First-principles data

Cs3KLi2(PO4)2 in P-4 was studied in r²SCAN, where its net magnetization equals 0.0 μ_B/atom.
Within r²SCAN, KNaLa2O4 in Pmma is found to have a net magnetization of 0.0 μ_B/atom.
ThMnSi in Pnma was studied in r²SCAN, where its net magnetization equals 0.0 μ_B/atom.
(NH4)3MgZn4Ga2F15 in C2 was studied in HSEsol, where its net magnetization equals 0.0 μ_B/atom.